Computed values

formula, symmetry, theory, density [g/cm³], energy above competing phases [meV/atom], cohesive energy [eV/atom]
K4CdBi2, #166, r²SCAN, 3.46, -8, 1.78
NaAgIn2Se2S2, #166, r²SCAN, 5.51, 65, 3.22